Simulation summary

- free-standing (010) slab of polar orthorhombic (Pca21) ZrO₂ with 6 cation layers, polar axis [001], NH₃-covered surfaces (2 NH₃/27 Å² each): r2SCAN+rVV10 (remark: not checked against measurements) surface stress along the cell's 5.08 Å edge (positive if tensile) -1.44 N/m, surface stress perpendicular to the cell's 5.08 Å edge (positive if tensile) -0.18 N/m